Computed values

CH3NH3SnBr3 (Pm) was studied in r²SCAN+rVV10, where its electric field gradient (EFG) V_zz at carbon nuclei equals 4.47 ×10²¹ V/m² and its quadrupole asymmetry parameter for carbon equals 0.01.
Cl6SnSrTl2 (R3) was studied in r²SCAN+rVV10, where its electric field gradient (EFG) V_zz at strontium nuclei equals 1.86 ×10²¹ V/m², its quadrupole asymmetry parameter for strontium equals 0.00, its magnitude of the Sr quadrupole coupling constant equals 13.7 MHz, its highest NQR transition frequency for Sr equals 2.29 MHz, its electric field gradient (EFG) V_zz at tin nuclei equals -0.33 ×10²¹ V/m² and its quadrupole asymmetry parameter for tin equals 0.00.
Within r2SCAN, YAlSi (P-6m2) is found to have an electric field gradient (EFG) V_zz at yttrium nuclei of 0.85 ×10²¹ V/m², a quadrupole asymmetry parameter for yttrium of 0.00, an electric field gradient (EFG) V_zz at aluminum nuclei of 0.18 ×10²¹ V/m², a quadrupole asymmetry parameter for aluminum of 0.00, a magnitude of the Al quadrupole coupling constant of 0.639 MHz and a highest NQR transition frequency for Al of 0.192 MHz.
Within r2SCAN, BaNb4O6 (P4/mmm) is found to have an electric field gradient (EFG) V_zz at barium nuclei of 0.49 ×10²¹ V/m², a quadrupole asymmetry parameter for barium of 0.00, a magnitude of the Ba quadrupole coupling constant of 2.81 MHz and a highest NQR transition frequency for Ba of 1.41 MHz.
PdRh2Sn2 (P4/mbm) was studied in r2SCAN, where its electric field gradient (EFG) V_zz at tin nuclei equals -10.7 ×10²¹ V/m² and its quadrupole asymmetry parameter for tin equals 0.73.
CuLiMgS2 (Pccm) was studied in r2SCAN, where its electric field gradient (EFG) V_zz at lithium nuclei equals 0.044 ×10²¹ V/m², its quadrupole asymmetry parameter for lithium equals 0.77, its magnitude of the Li quadrupole coupling constant equals 0.042 MHz, its highest NQR transition frequency for Li equals 0.023 MHz, its electric field gradient (EFG) V_zz at copper nuclei equals -12.6 ×10²¹ V/m² and its quadrupole asymmetry parameter for copper equals 0.26.
Within r2SCAN, ordered Ta0.5Nb2.5Ir (P-4m2) is found to have an electric field gradient (EFG) V_zz at tantalum nuclei of 14.4 ×10²¹ V/m², a quadrupole asymmetry parameter for tantalum of 0.00, a magnitude of the Ta quadrupole coupling constant of 1108 MHz and a highest NQR transition frequency for Ta of 237 MHz.
Au6BaSi2 (P4/mmm) was studied in r2SCAN, where its electric field gradient (EFG) V_zz at barium nuclei equals -2.52 ×10²¹ V/m², its quadrupole asymmetry parameter for barium equals 0.00, its magnitude of the Ba quadrupole coupling constant equals 14.4 MHz, its highest NQR transition frequency for Ba equals 7.20 MHz, its electric field gradient (EFG) V_zz at silicon nuclei equals 2.12 ×10²¹ V/m² and its quadrupole asymmetry parameter for silicon equals 0.00.